Computed values

When Bi vacancy in rhombohedral Bi2Te3 (R-3m) (in the growth that favours it most) is calculated with r2SCAN+rVV10 with HSE06 band edges, the formation energy with Fermi level at valence band top (charge +3) is 0.97 eV, the formation energy with Fermi level at valence band top (charge +2) is 1.11 eV, the formation energy with Fermi level at valence band top (charge +1) is 0.87 eV, the formation energy with Fermi level at valence band top (charge -1) is 1.90 eV and the formation energy with Fermi level at valence band top (charge -3) is 2.07 eV.
When a substitutional magnesium impurity at the samarium site in orthorhombic CsSmSiS₄ (P2₁2₁2₁, no. 19) is calculated with r2SCAN+rVV10 with HSE06 band edges, the zero phonon line (electron capture at charge 0) is 2.86 eV, the relaxation energy (electron capture at charge 0) is 1.16 eV, the emission peak if radiative (electron capture at charge 0) is 1.69 eV and the emission width at 300 K (electron capture at charge 0) is 0.61 eV.
We ran r2SCAN+rVV10 on the (101) surface plane of strontium antimonide Sr2Sb (I4/mmm, No. 139) (outermost layer a half-occupied layer of Sr, subsurface Sr and Sb) and found that its tensile surface stress averaged over directions is 0.6 N/m.
When Mg vacancy in Ba2MgBiSb (Cmc21) is calculated with r2SCAN+rVV10 with HSE06 band edges, the unpaired electrons (charge -1) is 1 and the unpaired electrons (charge -2) is 0.00.
We ran DFT-r2SCAN on the (001) surface plane of intermetallic Co2Pt (C2/m, No. 12) (outermost layer Pt, subsurface Co) and found that its work function is 4.6 eV.
When a random alloy of GdV0.875Ga0.125O3 (Pnma) is calculated with r2SCAN+U, the volume is 11 Å³/atom.
When cubic CaTiO3 (Pm-3m) is calculated with DFT-r2SCAN, the calculated least direct gap is 2.80 eV. Experimentally, CaTiO3 (orthorhombic perovskite, Pnma) has a smallest direct gap of 3.5 eV (Gamma-Gamma, approximate).
When carbon substituting for oxygen (C_O) in lithium tungsten oxide Li4WO5 (P-1, No. 2) (Wyckoff 2i, at 0.37 0.18 0.96 in direct coordinates) is calculated with r2SCAN with HSE06 band edges (remark: further charges may be stable), the emission width at 300 K (hole capture at charge -2) is 0.71 eV.